First-principles data

## PbO2 (Pnma)
r2SCAN + SOC results
remark: The undoped crystal's own electrons and holes change the coefficient by 10 μV/K or more up to 10²¹ per cm³ at 300 K, up to 10²¹ at 600 K and up to 10²¹ at 900 K, and the second set's often at heavier doping and lower temperature too. Those values, of which some even have their sign reversed, hang on the overlap, and on giving electrons and holes the same relaxation time. r2SCAN can close a real gap. HSE06 gives these bands a gap of 0.50 eV
intrinsic Seebeck coefficient at 300 K: -36 μV K⁻¹
intrinsic Seebeck coefficient at 600 K: -52 μV K⁻¹
intrinsic Seebeck coefficient at 900 K: -59 μV K⁻¹

## monoclinic Y₄MgSe₇ (No. 8)
HSE06 + SOC results
intrinsic S(600 K) along the σ_max axis: -888 μV K⁻¹
intrinsic S(900 K) along the σ_max axis: -607 μV K⁻¹
zero-doping Seebeck coefficient at 600 K in the second most conductive principal direction: 1097 μV K⁻¹
zero-doping Seebeck coefficient at 900 K in the second most conductive principal direction: 823 μV K⁻¹
thermoelectric power of the undoped crystal along its least conducting principal axis at 600 K: -274 μV K⁻¹
thermoelectric power of the undoped crystal along its least conducting principal axis at 900 K: -203 μV K⁻¹